Calculated properties

| Crystal | System | Theory | Remark | O 1s BE shift (ref. O bound to H and C in CF3COOH gas) [eV] |
|---|---|---|---|---|
| Si(100)-(2×1), with one OH and one H on each dimer, and every OH on the same side of the row | O atom (in C2HF3O2; bonded to H and C) of reacted CF3COOH (inserted into a surface Si-Si bond), coverage 0.85 per nm² | PBEsol ΔSCF on r2SCAN+rVV10 geometries | not checked against measurements; other products may be lower | -3.62 |